Task: estimate the DD-RSH-CAM result for AlGaSTe₂ (Cc).
Answer: calculated band gap 2.95 eV

Q: What does r²SCAN give for Fe₂Cu₃ (I4/mmm)?
A: The formation energy is 0.11 eV per atom.

Q: What does r²SCAN give for In2AlN3 (I-4m2) (-0.75% biaxial strain in the (001) plane)?
A: The strain normal to the (001) plane is 0.919 %.

Task: estimate the r²SCAN result for In₆BP₄As₃ (R3m) (remark: without LO-TO splitting).
Answer: highest zone-center phonon 621 cm⁻¹

Task: estimate the SevenNet-l3i5 (machine-learned potential) result for MgHgZnCdTe₄ (Cm) (under biaxial strain of -1% in the (010) plane) (remark: without LO-TO splitting).
Answer: highest zone-center phonon 228 cm⁻¹

Task: estimate the HSE12s result for NbTiGe (I4/mmm).
Answer: lowest optical phonon at the zone centre (negative if imaginary) 105.9 cm⁻¹

Task: estimate the PBEsol result for LaZnAl (C2/m) (fixed LaNiAl cell) (remark: doubtful: a control may not isolate what it is meant to, or may not be quite as described).
Answer: density of states within about 0.2 eV of the Fermi level 0.387 states/eV per atom, Drude plasma energy (mean over directions) 3.192 eV and resistivity times mean free path, ρλ (mean over directions) 25.50 10⁻¹⁶ Ω m²

Task: estimate the GW (G0W0@HSE06) result for InAlPAs (Pmm2) (uniaxial strain ∥ [001]: -1.5%).
Answer: calculated band gap 1.92 eV

Task: estimate the PET-OMat-S (machine-learned potential) result for In₃Al₂As₄Sb (R3m).
Answer: volume 28.3 Å³ per atom

Task: estimate the r²SCAN result for InAlSb2 (R3m) (+1.5% biaxial strain in the (0001) plane, other dimensions held).
Answer: energy relative to the unstrained cell 5.316 meV/atom and mean in-plane stress, positive in tension 1.695 GPa

Task: estimate the PBEsol+DMFT result for MnFeAl2 (P4/mmm) (-1% biaxial strain in the (100) plane).
Answer: calculated band gap 0.00 eV

Q: What does MACE-MPA-0 (machine-learned potential) give for CrMo3Ru2 (R-3m)?
A: The lowest optical phonon at the zone centre (negative if imaginary) is 74.09 cm⁻¹.